Simulation summary

crystal; space group; case; method; result
Ba2Ca2Cu2Ga2O6SeS; Pmma; -; r²SCAN; E_f -2.2 eV per atom
Nb5Si3; I4/mcm; (001) surface; BEEF-vdW, on RPBE's structures; H adsorption energy (BEEF-vdW) -0.76 eV
TiNbCoNiSi2(130) surface; Pmc21; spin-restricted; r²SCAN; surface energy γ 2.7 J/m²
Y11AgNb3IO28; P2; -; HSE06; E_f -3.1 eV per atom